r²SCAN, on the structure from HSEsol gives spinel Al₂MgS₄ a r2SCAN electronic dielectric constant ε∞ of 5.09. r²SCAN, on the structure from r²SCAN+rVV10 gives HgB₂S₄ [I4̄] a r2SCAN electronic dielectric constant ε∞ of 7.09. r²SCAN, on the structure from LAK gives BeNaP [Pnma] a r2SCAN electronic dielectric constant ε∞ of 7.51. r²SCAN, on the structure from r²SCAN gives cubic BAs [F4̄3m] a r2SCAN electronic dielectric constant ε∞ of 9.32.